First-principles data

Formula; Symmetry; Case; Theory; Result
W2InCuO8; No. 3; ε = +2% along [001], all other strain components zero; GGA-PBEsol; energy relative to the unstrained cell 2.780 meV/atom
WSiC2; No. 8; under uniaxial strain of +0.5% in the [100] direction; GGA-PBEsol; "energy relative to the unstrained cell 0.265 meV/atom; uniaxial stress, positive in tension 1.584 GPa"